Task: estimate the r2SCAN result for A15 Zr3Hg.
Answer: highest phonon energy ħω_max 31 meV

Task: estimate the r2SCAN result for Y3Cu4Ge4 [Immm].
Answer: highest phonon energy ħω_max 31 meV

Q: What does r2SCAN give for C2 Co1 Sm1 [Amm2, no. 38]?
A: The highest phonon energy ħω_max is 160 meV.

Task: estimate the PBEsol + SOC result for Ba2 Cu1 Pt1 [R3m, no. 160].
Answer: highest phonon energy ħω_max 21 meV

Q: What does r2SCAN give for TmIrSn [P-62m]?
A: The highest phonon energy ħω_max is 24 meV.

Q: What does r2SCAN give for CaPd5As2 [Immm]?
A: The highest phonon energy ħω_max is 33 meV.

Task: estimate the r2SCAN result for Sc1 Si3 [Cmcm, no. 63].
Answer: highest phonon energy ħω_max 56 meV

Task: estimate the r2SCAN result for Se3 Sn2 [P-3m1, no. 164].
Answer: highest phonon energy ħω_max 26 meV

Task: estimate the r2SCAN result for Cu2 Sc1 [I4/mmm, no. 139].
Answer: highest phonon energy ħω_max 36 meV

Q: What does PBEsol + SOC give for TaGe [P213]?
A: The highest phonon energy ħω_max is 35 meV.

Q: What does PBEsol + SOC give for rock-salt HfC [Fm-3m, no. 225]?
A: The highest phonon energy ħω_max is 86 meV.

Q: What does r2SCAN give for Al4 Au3 Ga1 La2 [P-4m2, no. 115]?
A: The highest phonon energy ħω_max is 39 meV.

Task: estimate the r2SCAN result for Al5 Ni2 Zr1 [I4/mmm, no. 139].
Answer: highest phonon energy ħω_max 51 meV

Q: What does PBEsol + SOC give for BaIrGe3 [I4mm]?
A: The highest phonon energy ħω_max is 30 meV.

Task: estimate the r2SCAN result for heazlewoodite (Ni3S2).
Answer: highest phonon energy ħω_max 46 meV

Q: What does PBEsol on HSE06 bands give for hole transport in rhombohedral YOF [R-3m, no. 166] (remark: At their thermal speed the carriers would travel less than 0.5 nm between collisions, so transport in bands, which the calculation assumes, doesn't hold)?
A: The highest phonon energy ħω_max is 75 meV.